DFT results

ZrNi2Si2 (I4/mmm) was studied in HSE (remark: doubtful: it includes the strain energy of another functional's geometry), where its formation energy equals -0.9 eV/atom.